Computed values

CoSi2 (Fm-3m, #225), free-standing (111) slab, 1.23 nm thick,, atomic layers: 12, termination: Si on Co (both surfaces), as-cut outer layer spacing: 0.77 Å, adsorbate: H (ordered, top surface), coverage: 8.2 atoms/nm² by RPBE on rescaled r2SCAN geometries (remark: not checked against measurements) => [E(slab + n H) − E(slab) − (n/2) E(H2)]/n without ZPE -0.13 eV